Task: estimate the PBEsol result for SmBiPo [P4/nmm].
Answer: f-electron excitation energy to the unoccupied bands in the Hubbard-I approximation 5.9 eV

Q: What does the filling of voids (the only filling that fitted) give for rock-salt sodium fluoride [Fm-3m, #225] (element: Na)?
A: The moles of Na atoms taken up per mole of host formula units is 1.

Task: estimate the r²SCAN result for Na2CoCrO4 [Imma].
Answer: net spin moment 0.00 μB per atom

Task: estimate the r²SCAN result for rhombohedral Li5Pd6Pb6 [R-3, #148].
Answer: heat of formation -0.39 eV/atom

Task: estimate the r2SCAN+rVV10 result for monoclinic CoPt3Sn2Se12 [C2/m, #12] (NM calculation).
Answer: density ρ 7.59 g cm⁻³, cohesive energy of the solid 3.89 eV/atom and density of states at the Fermi level 0.294 per eV per atom

Task: estimate the r2SCAN+U result for triclinic LiCoGe2O6 [P1, #1].
Answer: highest magnetic moment on any atom 2.96 μ_B, magnetic polarization J 0.00 T and lowest energy among non-FM spin configurations, referenced to FM -10 meV per magnetic atom

Task: estimate the r²SCAN result for NaNbSe2 [P63/mmc].
Answer: energy to release solid Se 1.92 eV per Se atom

Q: What does r2SCAN+U give for orthorhombic TlMn2F5 [Imm2, #44]?
A: The heat of formation is -2.60 eV/atom.

Q: What does r²SCAN give for tetragonal Li2NiN [P4/mmm, #123]?
A: The heat of formation is -0.40 eV/atom.

Q: What does r2SCAN+rVV10 give for tetragonal CsAuF3 [I4/mcm, #140]?
A: The heat of formation is -1.92 eV/atom.

Q: What does r2SCAN+rVV10 give for YAcF6 [Pmn21]?
A: The bulk modulus is 99 GPa.

Task: estimate the PBE result for orthorhombic RbTlLuF5 [C222_1, #20].
Answer: density ρ 6.00 g cm⁻³, decomposition energy (negative if stable) 8 meV atom⁻¹ and cohesive energy of the solid 4.75 eV/atom

Q: What does r2SCAN+rVV10 give for orthorhombic LiMnP [Pnma, #62]?
A: The volume per atom is 15.1 A^3/atom.

Task: estimate the HSE06 result for beta-zirconium nitride iodide.
Answer: calculated direct gap Eg^dir 2.73 eV

Q: What does r²SCAN give for monoclinic TlCa2IrO6 [C2/m, #12]?
A: The net spin moment is 0.00 μB per atom.

Task: estimate the HSE06 result for tetragonal Na2PtH4 [P4/mmm, #123].
Answer: heat of formation -0.43 eV/atom